Computed values

Compound  Symmetry  Theory  Enthalpy of formation [eV per atom]
Tl2MoSiF6  Fm-3m  HSE06  -1.96